| formula | symmetry | case | functional | result |
|---|---|---|---|---|
| tetragonal Ga$_5$PSb$_4$ | I$\bar{4}$ | neutral Sb-on-P antisite defect, 40 atoms per supercell | HSE06 hybrid DFT | theoretical widest gap near the Fermi level 1.169 eV; theoretical gap between filled and empty levels 1.169 eV |
| cubic Ti$_4$NiPt$_3$Ge$_4$ | P$\bar{4}$3m | - | GGA-PBEsol | electron effective mass 1.23 electron masses |
| RhPoBr | - | neutral vacant Rh site in a sheet, 36-atom simulation cell, with respect to the elemental phases | GGA-PBEsol | formation energy 1.3 eV |
| Rb2PtTe2 | Immm | (100) surface, 10.0 Å film | PET-OMat-S (machine-learned potential) | surface energy 0.6 J/m² |